Computed values

Within RPBE//r2SCAN+rVV10, the reaction SnH2* → SnH* + H* (decomposition of an adsorbed fragment; the group's H moves to a surface Ge atom that is two bonds from its site) bridging the two atoms of one dimer (Ge and Ge) on otherwise clean Ge(001)-2×1 (2.56 nm² cell) (remark: not checked against measurements) is found to have an energy of reaction of -0.88 eV.
Within r2SCAN+rVV10, the band of the rock of CH3 bonded to N (mixed with the antisymmetric N-C stretch of CH3 bonded to N; the 3rd highest in wavenumber of 3 such; 2 modes per cell) at the reacting site before the step NMe2* → NMe* + CH3* (earlier: NMe2 is adsorbed alone) on pristine Ru(0001) (lateral cell size 1.0 nm²) (remark: such values missed their lab check in r2SCAN+rVV10) is found to have a harmonic band position averaged over modes with intensities as weights of 1051 cm^-1 and a harmonic wavenumber after deuteration (H → D) of 815 cm^-1.
The reaction Li* + F* + CF3COOH(g) → Li vacancy + Li(CF3COO)(g) + HF(g) at a top Li atom (originally bonded to 5 F) on LiF (100) surface (lateral cell area of 1.18 nm²) was studied in HSE06-D3(BJ)//r2SCAN+rVV10 (remark: r2SCAN+rVV10 missed its lab check on which materials etch), where its overall reaction energy per atom removed equals 3.57 eV.
SiH3SiHSiH3* dissociation into SiH3SiH* + SiH3* on the silicon-terminated (210) surface of HfSi (b < c < a setting) was studied in harmonic transition-state theory on rev-vdW-DF2 (remark: this method missed its lab check on barriers), where its log10 of the forward rate constant in s⁻¹ at 200 °C equals 7.9, its log10 of the forward rate constant in s⁻¹ at 300 °C equals 8.7 and its log10 of the forward rate constant in s⁻¹ at 400 °C equals 9.3.
the gas-phase protolysis HfI4 + (CH3)3CNH2 → Hf((CH3)3CNH)I3 + HI was studied in r2SCAN-D4//ωB97X-D3(BJ) (remark: the same calculation in ωB97M-V missed its lab check on transition metals' reaction enthalpies), where its ΔH_rxn at 298 K equals 45.4 kJ mol⁻¹.
a RuAl(110)/FE-Hf0.5Zr0.5O2(001) (Pca2_1)/RuAl(110) junction at zero bias (short circuit) (d = 8 cation planes, ordered, CsCl-type RuAl strained to the film, ideal abrupt interfaces, one domain, P counted from cubic fluorite, top-interface coverage of 1/2 added N per outermost cation, polarized away from the top interface) was studied in LDA on r2SCAN+rVV10 geometries (remark: not checked against measurements; includes any change in the interface's reconstruction), where its energy relative to the stoichiometric interface (N2 reference at 0 K, uncorrected) equals -1.20 eV per N added.
Within LAK on r2SCAN geometries, a Ga atom (bonded to 4 O; 3.20 Å from the defect) at an O vacancy (charge +2; the missing O was bonded to 2 Ga and 1 Zn; nearest metals Zn at 2.6 Å, Zn at 3.0 Å, Ga at 3.1 Å, Ga at 3.2 Å and Ga at 3.6 Å) in amorphous Ga-Zn oxide (Ga:Zn = 2:1) (remark: such values missed their lab check; a learned potential made the glass) is found to have a C_Q(⁷¹Ga) of 15.0 MHz.
The complex formed by a titanium-for-silicon substitution and an arsenic-for-silicon substitution in 4H-carborundum (4H polytype, charge 0, spin 1/2, on the hexagonal site of Si and the quasi-cubic site of Si, about Cs symmetry, nucleus: Si with 4 C at 1.84 to 1.91 Å, 3.0 Å from the atom with the most spin) was studied in DD-PBE0 on HSE06 geometries, where its spin density integrated over the atom's Voronoi cell equals 0.010 electrons.